CsKNaSb (cesium potassium sodium antimonide) in P-3m1 by r2SCAN+rVV10 → ΔE_hull 11 meV atom⁻¹, cohesive energy E_c 1.98 eV per atom, ρ 3.24 g/cm³, SOC-corrected formation energy -0.578 eV per atom
Ca5CoO6 in C2/m by r2SCAN+U → computed E_g (direct) 3.25 eV
LuCuSeS in P3m1 by r2SCAN + spin-orbit coupling → SOC-induced split-off energy of the valence band 0.12 eV, valence-band spin-splitting energy 0.00 meV, spin-splitting parameter α of the valence band 0.09 eV Å, conduction-band spin splitting 0.00 meV, coefficient α of the linear-in-k spin splitting in the conduction band 0.10 eV Å
Cr-Mn-Fe compound CrMn2Fe in P4/mmm by r2SCAN (remark: metallic, and in good metals electrons carry most of the heat) → ratio of bulk modulus to shear modulus 1.14, longitudinal sound velocity 5.71 km/s, transverse sound velocity 3.63 km/s, average acoustic velocity 3.99 km/s, Debye temperature θ_D 513 K, κ_ph,min 1.3 W m-1 K-1
La3Ga2Ge4 (lanthanum gallium germanide) in C2/m by r2SCAN → unscreened Drude plasma energy 3.66 eV, minimum unscreened ħω_p over polarizations 2.88 eV, lowest bulk plasmon energy 13.27 eV, total solar absorptance of an opaque surface 46 %, luminous transmittance of a 10 nm thick film 27 %, width of the hyperbolic region 0.00 eV
Sc2MgAu4Sn in R-3m by r2SCAN → ΔH_f -0.71 eV per atom
Sr2Cu(PO4)2 in C2/m by r2SCAN+U → average on-site plus induced spin moment μ_s per Cu 1 Bohr magnetons
TaNiTe2 (tantalum nickel telluride) in P2_1/c by r2SCAN+rVV10 → mean Bader charge on nickel atoms -0.31 e, mean Bader charge on tantalum atoms 1.20 e, mean Bader charge on tellurium atoms -0.45 e